Computed values

Q: What does r2SCAN meta-GGA give for YZrO2N in Pna21?
A: The formation energy from the elements is -3.07 eV/atom.

Task: estimate the r²SCAN+rVV10 result for LaScC2 in P-1.
Answer: formation energy from the elements -0.20 eV/atom

Q: What does r²SCAN+U give for MgNiFeRuO6 in #146?
A: The net magnetization is 0.00 μB per atom.

Task: estimate the r2SCAN meta-GGA result for SrZnGa2S5 in #167.
Answer: calculated smallest direct band-gap energy Eg,dir 1.54 eV

Q: What does r2SCAN meta-GGA give for cubic spinel ZnIn2O4?
A: The B0 is 157 GPa.

Q: What does an optimally tuned hybrid (PBE-based) give for K2TiSi3O9 in #176?
A: The calculated difference between the minimum direct gap and the fundamental gap with the optimally tuned hybrid functional is 0.00 eV, the SR exact-exchange weight from optimal tuning is 32.1 % and the Wannier function spread (tuning orbital) is 0.96 Å².

Task: estimate the r²SCAN+U result for Lu2NiCrO6 in #14.
Answer: density 8.73 g cm⁻³ and energy relative to competing phases 11 meV atom⁻¹

Q: What does r2SCAN meta-GGA give for Ba4Ta2O9 in #62 (no spin)?
A: The density is 7.14 g cm⁻³ and the cohesive energy of the solid is 6.50 eV/atom.

Task: estimate the HSE06 hybrid DFT result for Mn6WO12 in #148.
Answer: formation energy from the elements -1.88 eV/atom

Task: estimate the r2SCAN meta-GGA result for HfMnZn2 in #156.
Answer: density 9.59 g cm⁻³, energy relative to competing phases 3 meV atom⁻¹, cohesive energy of the solid 3.36 eV/atom and electronic DOS g(EF) 0.46 per eV per atom

Task: estimate the r²SCAN+U result for YCoMnO5 in #15.
Answer: density 5.28 g cm⁻³ and energy relative to competing phases 13 meV atom⁻¹

Task: estimate the r2SCAN meta-GGA result for Zr6AlGe in #8.
Answer: formation energy from the elements -0.42 eV/atom

Task: estimate the r²SCAN+rVV10 result for AuCrGeTe5 in #6.
Answer: largest atomic magnetic moment 3.19 Bohr magnetons, saturation magnetization 0.00 T, abs(P(EF)) 17 % and energy change from FM to the most stable non-FM ordering -31.7 meV per magnetic atom

Task: estimate the r2SCAN meta-GGA result for Hf5Mo2Co8Al5 in #139.
Answer: B0 162 GPa

Task: estimate the r2SCAN meta-GGA result for Ti4O3N2 in #71.
Answer: formation energy from the elements -2.62 eV/atom

Q: What does r²SCAN+U give for FeO in #15?
A: The net magnetization is 0.00 μB per atom.

Q: What does PET-MAD, harmonic, on a structure that the potential relaxed and DFT didn't give for BaMoS3 in #11?
A: The lowest Γ-point optical phonon frequency from a machine-learned potential (negative if imaginary) is 10 1/cm, the highest Γ-point phonon frequency without LO-TO splitting (machine-learning potential) is 443 1/cm, the phonon ω_min over cell-doubling q (ML potential, < 0 if imaginary) is 6 1/cm, the MLIP minimum phonon frequency ω_min (negative if imaginary, otherwise 0) is 0 1/cm, the upper limit of the phonon spectrum predicted by an ML potential is 443 1/cm and the average vibrational frequency calculated with a machine-learned force field is 214 1/cm.

Task: estimate the r²SCAN+rVV10 result for MgV2Se4 in P2/c.
Answer: density 5.11 g cm⁻³, energy relative to competing phases 47 meV atom⁻¹ and cohesive energy of the solid 4.31 eV/atom

Task: estimate the r²SCAN+rVV10 result for Ca4HfAs4 in #15.
Answer: density 5.00 g cm⁻³, energy relative to competing phases 13 meV atom⁻¹ and cohesive energy of the solid 4.45 eV/atom

Q: What does r2SCAN meta-GGA give for Sr2MnO3 in #29?
A: The largest atomic magnetic moment is 3.78 Bohr magnetons, the saturation magnetization is 0.00 T and the energy change from FM to the most stable non-FM ordering is -134 meV per magnetic atom.

Task: estimate the r²SCAN+U result for CuCoScF7 in #14.
Answer: formation energy from the elements -2.95 eV/atom

Q: What does r2SCAN meta-GGA give for SrNi2C2 in #127?
A: The calculated band gap is 0.00 eV.

Q: What does r²SCAN+U give for NiFe2O4 in I212121?
A: The formation energy from the elements is -1.58 eV/atom.
In the lab, NiFe2O4 (trevorite, Fd-3m) shows a formation enthalpy of -258.1 kcal/mol.

Q: What does r2SCAN meta-GGA give for SrZrAs2 in R-3m?
A: The formation energy from the elements is -1.38 eV/atom.